DFT results

| Crystal | Space group | System | Theory | Remark | Result |
|---|---|---|---|---|---|
| o-LuFeO3 | - | (100) surface, 11.0 Å film | HSE06 | - | surface energy 1.24 J/m² |
| rhombohedral zirconium nitride (Zr3N2) | R-3c, #167 | (0001) surface, 7.8 Å film | PBEsol | - | work function 4.42 eV |
| RuCu8Al3 | P3m1 | neutral Ru-on-Cu antisite (site 1 of 8), 36-atom cell | r2SCAN | - | mean outward shift of the defect site's first shell of neighbours 0.017 Å; largest shift of a host atom 0.227 Å |
| MgSc2Au | P4/mmm | - | PET-MAD-S 1.6 (machine-learned potential) | - | formation energy -0.46 eV per atom |
| triclinic tin gold fluoride (SnAu2F8) | P-1, #2 | - | rVV10 | - | lowest optical phonon at the zone centre (negative if imaginary) 59.73 cm⁻¹ |
| tetragonal CdSiP2 | I-42d, #122 | point defect Te_P, 1 in 16 | SCAN | doubtful: it includes the strain energy of another functional's geometry | substitution energy 1.71 eV |
| CsNdS2 | R-3m | (11-20) surface, 6.3 Å film | r2SCAN+SOC | - | magnetic moment 0.75 μB per atom |
| monoclinic strontium ruthenium silicide (SrRuSi2) | P21/m, #11 | - | PET-OMAD-S (machine-learned potential) | - | volume 18.8 Å³ per atom |
| VNi2Ge | P21/m | (010) surface, 3.8 Å film | HSE06 | doubtful: it includes the strain energy of another functional's geometry | surface energy 1.74 J/m² |
| ε-GaSe | - | point defect Na_Ga (site 1 of 2), 1 in 16 | MACE-MPA-0+D3(BJ) (machine-learned potential) | - | substitution energy 0.69 eV |
| Na4AlGaF10 | C2/m | - | N12-SX | doubtful: it includes the strain energy of another functional's geometry | energy of mixing from Na2AlF5 and Na2GaF5 in the Immm structure 0.619 meV/atom |
| monoclinic palladium nickel antimonide (PdNiSb4) | P21/c, #14 | - | r2SCAN | - | volume 21.8 Å³ per atom |